* Fe3Co4Ga (P4/mmm): r²SCAN magnetisation 1.90 T, spin polarisation at Fermi level 80 %
* C40H24F4N2O8Ru2 (P-1): r²SCAN+rVV10 magnetisation 0.025 T, spin polarisation at Fermi level -100 %
* Sc6Co5Ni (Cmmm): r²SCAN magnetisation 0.11 T, spin polarisation at Fermi level 37 %
* C16H28Cl6MnN4 (P-1): r²SCAN+rVV10 magnetisation 0.10 T
* Rb3K2TeO6 (C2/m): r²SCAN magnetisation 0.052 T, spin polarisation at Fermi level -100 %
* K2Cu5(OH)4Cl8·2H2O (Pc): r²SCAN magnetisation 0.026 T
* FeNi (C2/m): r²SCAN magnetisation 1.86 T, spin polarisation at Fermi level -63 %; vs measured: FeNi (Fm-3m): saturation magnetisation = 1.596 T (298 K)
* Na3Bi2PuTe6 (C2/m): r²SCAN+rVV10 magnetisation 0.15 T
* KTiSnCl6 (C2/c): r²SCAN+U+rVV10 magnetisation 0.045 T
* AcCrGeO6 (P-31c): r²SCAN+U magnetisation 0.10 T
* CuC4N10H10Cl2 (P-1): r²SCAN+rVV10 magnetisation 0.044 T
* O1-lithium titanium disulfide: r²SCAN magnetisation 0.16 T, spin polarisation at Fermi level 37 %
* KTl2PuBr6 (P21/c): r²SCAN+U magnetisation 0.16 T
* Ca2NiIr3Sn4 (P-4m2): r²SCAN magnetisation 0.026 T, spin polarisation at Fermi level -1 %
* BaPu4S8 (C2/m): r²SCAN+rVV10 magnetisation 0.50 T, spin polarisation at Fermi level 100 %
* barium rhodate (R-3m): r²SCAN magnetisation 0.17 T, spin polarisation at Fermi level -100 %